Simulation summary

Within GGA-PBEsol, Nb_Ta× in ordered Ta0.5Nb0.5C (space group R-3m) (28-atom supercell) is found to have a mean outward displacement of first-shell atoms from the defect site of 0.016 Å and a largest displacement magnitude among host-lattice atoms of 0.017 Å.
V_Ti× (site 2 of 2) in Ti2LaKO6 (space group Cm) (30-atom supercell) was studied in GGA-PBE, where its mean outward displacement of first-shell atoms from the defect site equals 0.149 Å and its largest displacement magnitude among host-lattice atoms equals 0.330 Å.
Within GGA-PBEsol, V_Si× in trimanganese silicide (space group Fm-3m) (32-atom supercell) (remark: doubtful) is found to have a mean outward displacement of first-shell atoms from the defect site of -0.061 Å and a largest displacement magnitude among host-lattice atoms of 0.061 Å.
Al_P× (3-fold site) in Al5BN4P2 (space group P3m1) (36-atom supercell) was studied in DFT-LDA, where its mean outward displacement of first-shell atoms from the defect site equals 0.097 Å and its largest displacement magnitude among host-lattice atoms equals 0.226 Å.
Within GGA-PBEsol, V_Ga× in ordered Ga0.25In0.75Sb (space group Amm2) (32-atom supercell) is found to have a mean outward displacement of first-shell atoms from the defect site of -0.333 Å and a largest displacement magnitude among host-lattice atoms of 0.416 Å.
V_Sn× (site 1 of 2) in SnSi5 (space group Fmm2) (36-atom supercell) was studied in GGA-PBEsol, where its mean outward displacement of first-shell atoms from the defect site equals -0.389 Å and its largest displacement magnitude among host-lattice atoms equals 0.663 Å.
V_Nb× (5-fold site) in MoNb3CN2 (space group I4mm) (35-atom supercell) was studied in r2SCAN meta-GGA, where its mean outward displacement of first-shell atoms from the defect site equals 0.050 Å and its largest displacement magnitude among host-lattice atoms equals 0.109 Å.
Within GGA-PBE, Si_Co× (site 1 of 2) in NiCo3Si8 (space group Cmmm) (24-atom supercell) is found to have a mean outward displacement of first-shell atoms from the defect site of 0.128 Å and a largest displacement magnitude among host-lattice atoms of 0.131 Å.